First-principles data

[DFT-HSE06] RbBaBr3 (space group Pmmn), (100) surface, 12.2 Å film: theoretical smallest direct gap = 5.039 eV
[DFT-HSE06] monoclinic In3AlN3P (space group Cm, monoclinic), (010) facet, 10.7 Å thick: theoretical smallest direct gap = 1.080 eV